First-principles data

compound  space group  case  experiment  method  remark  result
SrIrCuZn  R3m  -  -  r2SCAN+SOC  -  volume 21 Å3/atom
VAu(010) surface  P2₁/m  4.1 Å thick film  -  HSEsol+SOC  doubtful  workfunction 4.4 eV
alpha-quartz silica  -  substitutional Pd on the Si site, 1 out of 18  -  PBEsol  -  substitution energy 11.2 eV
Mg₃VO₄  Cmmm  -  -  r2SCAN  -  lattice parameter a 6.013 Å; b 8.486 Å; unit cell dimension c 2.966 Å
TaCo₅(100) surface  Cmmm  5.3 Å thick film  -  LDA  -  magnetic moment 1.0 μB/atom
Pt₂Ge  P31m  substitutional Nb on the Pt site (11-fold site), 1 out of 18  -  optB88-vdW  -  density of electronic states g(E) within roughly 0.4 eV on either side of the Fermi level 0.340 states/eV per atom
Cu2CdSiSSe3  Cm  -  -  PBEsol  -  calculated width of the largest electronic gap close to E_F 0.511 eV; calculated energy of the lowest unoccupied state relative to the highest occupied state 0.511 eV
Cs3RbHg4  P1  -  -  PBEsol  -  heat of formation -0.2 eV/atom
W₂SeTe₃  Pmc2₁  two-dimensional (2D) nanosheet, 3 layers thick  -  r2SCAN+rVV10  -  average nearest-neighbor distance 2.628 Å; geometric thickness (center to center of the outermost atoms) 17.78 Å; mean interlayer d-spacing 7.049 Å
Co₂AgCu₂Al₅  Cm  -  -  PBEsol  -  lowest zone-centre optic mode frequency (negative when imaginary) 94.21 cm-1
Mg2Nb2O7  C2/m  (010) surface, 8.7 Å film  -  optPBE-vdW  doubtful: it includes the strain energy of another functional's geometry  γ_surf 0.8 J/m²
GeSi3  P3m1  neutral Si vacancy (site 4 of 6), 32-atom cell, Ge-rich  -  r2SCAN  doubtful: this method may have relaxed the cell to another structure than the given one  formation energy 3.1 eV
CaPt3B  P-6m2  neutral Pt-on-B antisite, 30-atom cell, from the pure elements  -  r2SCAN+SOC  doubtful: it includes the strain energy of another functional's geometry  formation energy 2.2 eV
MgBeZnTe3  P3m1  (11-20) surface, 10.6 Å film  -  HISS+SOC  -  calculated lowest direct bandgap 3.090 eV
α-NiMoO4  C2/m  In substituting for Ni (site 2 of 2), 1 in 4  undoped NiMoO4 (C2/m): optical gap 2.81 eV (powder, UV-Vis diffuse reflectance)  HSE06  -  calculated width of the largest electronic gap close to E_F 3.170 eV; calculated energy of the lowest unoccupied state relative to the highest occupied state 0.000 eV; total spin moment per cell 5 Bohr magnetons; max. atomic spin moment m_s 1.749 Bohr magnetons
Rh₃CuAl₂  P4/mmm  substitutional Sn on the Al site, 1 out of 8  -  PBEsol  -  substitution energy 1.3 eV
MnFe4Pd2Ni  P4/mmm  -  -  PBEsol  -  density of electronic states g(E) within roughly 0.4 eV on either side of the Fermi level 1.024 states/eV per atom; spin polarization ratio near the Fermi energy -20.61 %; max. atomic spin moment m_s 2.941 Bohr magnetons
Y₃RhPd₂Sn₃(10-10) surface  P-62m  13.0 Å thick film  -  PBEsol  -  workfunction 3.3 eV
Sc3CuZn3Si2  P-62m  (10-10) surface, 16.6 Å film  -  HSE06  -  calculated electronic band gap 0.0 eV
TaTi₃Co₁₂  Immm  -  -  PET-OMat-S (machine-learned potential)  -  heat of formation -0.2 eV/atom
RuPdGa2  P4/mmm  (110) surface, 4.3 Å film  -  PBEsol  doubtful  density of electronic states g(E) within roughly 0.2 eV on either side of the Fermi level 0.924 states/eV per atom
YPSe₄  P-1  two-dimensional (2D) nanosheet, number of layers: 1  -  HSE06+D3(BJ)  -  ionisation energy 6.6 eV
AmCl₃ (americium(III) chloride)  P6₃/m  -  -  r2SCAN  doubtful  density of electronic states g(E) within roughly 0.2 eV on either side of the Fermi level 1.100 states/eV per atom; spin polarization ratio near the Fermi energy 100 %
RbBe₂F₅  C2  neutral Be vacancy, 32 atoms per supercell, pure elements as reference  -  r2SCAN  -  formation energy 12.1 eV